1. bare TiN(100), diethylzinc adsorbed on a full inhibitor layer of aniline (bound by aniline → C6H6N* + ½ H2; 4.5 per nm²), 1.78 nm² cell: r²SCAN+rVV10 shortest distance from the molecule's Zn to an inhibitor's H 2.46 Å, vertical position of the precursor's Zn atom relative to the topmost non-hydrogen atom of the unperturbed layer, positive above 2.1 Å, net charge of the adsorbed molecule by Bader charge analysis -0.01 e